Calculated properties

crystal & symmetry & case & method & remark & result & expt. \\
\hline
monoclinic HfO$_{2}$ & P2$_{1}$/c & Al-on-Hf substitution paired with the O vacancy (AlHf–VO), ground-state structure at each charge state q & r2SCAN & its two charges lie on unlike sites or axes; not checked against measurements & acceptor ionization energy (0/−1) 3.83 eV; pressure coefficient of the (0/-1) transition level relative to the valence band maximum -7 meV/GPa; pressure derivative of the (0/-1) level depth below the conduction-band minimum 13 meV/GPa & - \\
wurtzite AlN & P63mc & Ba on Al's site & HSE06 & the host's gap may be too narrow; not checked against measurements & (+2/+1) charge transition level above the VBM 0.49 eV; (+2/+1) charge transition level below the CBM 5.11 eV; (+1/0) charge transition level above the VBM 0.91 eV; donor ionization energy (+1/0) 4.69 eV; acceptor ionization energy (0/−1) 1.53 eV; (0/−1) charge transition level below the CBM 4.07 eV & - \\
zinc-blende Ge$_{0.5}$Si$_{0.5}$ & - & Fe-on-Ge substitution (FeGe) & DD-RSH-CAM & may be too deep; less sure for a partly filled d or f shell; a less sure level; this method missed its lab check & acceptor ionization energy (0/−1) 0.71 eV; (0/−1) charge transition level below the CBM 0.30 eV & - \\
Ge on Se's site in free-standing monolayer GeSe (puckered) & - & - & HSE06 & the defect holds the carrier little better than the perfect sheet does; an unsure charge correction; such values missed their lab check & (−1/−2) charge transition level above the VBM 1.92 eV; (−1/−2) charge transition level below the CBM -0.02 eV; absolute (-1/-2) transition level (vacuum level = 0) -3.19 eV & - \\
interstitial Ni inside the layer in free-standing monolayer 2H-MoS2 & - & - & HSE06 & the same atoms are lower as another defect; such values missed their lab check & (+1/0) charge transition level above the VBM 0.36 eV; donor ionization energy (+1/0) 1.86 eV; absolute (+1/0) transition level (vacuum level = 0) -6.01 eV & - \\
C_Cl substitutional defect in freestanding single-layer β-ZrNCl & - & - & dielectric-dependent range-separated hybrid r²SCAN & such values missed their lab check & acceptor ionization energy (0/−1) 3.41 eV; (0/−1) charge transition level below the CBM 0.47 eV; absolute (0/-1) transition level (vacuum level = 0) -4.56 eV; (−1/−2) charge transition level above the VBM 4.06 eV; (−1/−2) charge transition level below the CBM -0.18 eV; absolute (-1/-2) transition level (vacuum level = 0) -3.91 eV & - \\
wurtzite GaN & - & Pt interstitial defect (Pt$_{i}$), net spin moment: 1 μB for charge +1, 0 μB for charge 0 & HSE06 & - & (+1/0) charge transition level above the VBM 1.16 eV; donor ionization energy (+1/0) 2.06 eV & - \\
MgO & Fm-3m & Cd on Mg's site, in its lowest form at each charge & DD-r²SCAN & not checked against measurements & (+1/0) charge transition level above the VBM 1.07 eV; pressure coefficient of the (+1/0) transition level relative to the valence band maximum 4 meV/GPa; pressure derivative of the (+1/0) level depth below the conduction-band minimum 60 meV/GPa & - \\
Mo adatom on free-standing monolayer 2H-MoSe$_{2}$ & - & - & HSE06 & the same atoms are lower as another defect; such values missed their lab check & (+1/0) charge transition level above the VBM 1.13 eV; donor ionization energy (+1/0) 0.85 eV; absolute (+1/0) transition level (vacuum level = 0) -4.59 eV & - \\
α-Al2O3 & R-3c & Ca on Al's site, net spin 1 μB at charge 0 and 0 μB at charge -1 & DD-r²SCAN & - & acceptor ionization energy (0/−1) 1.93 eV; (0/−1) charge transition level below the CBM 8.22 eV & - \\
Si-I & - & substitutional Mn dopant (MnSi), net spin moment: 3 μB for charge 0, 4 μB for charge -1 & HISS & may be a broken-symmetry spin state; this method missed its lab check & acceptor ionization energy (0/−1) 0.76 eV; (0/−1) charge transition level below the CBM 0.66 eV & Si (Fd-3m): defect level below the conduction band 0.43 eV (for Mn, acceptor, substitutional), defect level below the conduction band 0.43 eV (for Mn, acceptor, substitutional Mn) \\
cuprite (Cu$_{2}$O) & - & Na interstitial defect (Na$_{i}$) & HSE06 & a lower state may be missing; spin-orbit coupling matters here, and is left out; the carriers may be the host's own; this method missed its lab check & (+1/0) charge transition level above the VBM 1.72 eV; donor ionization energy (+1/0) 0.32 eV & - \\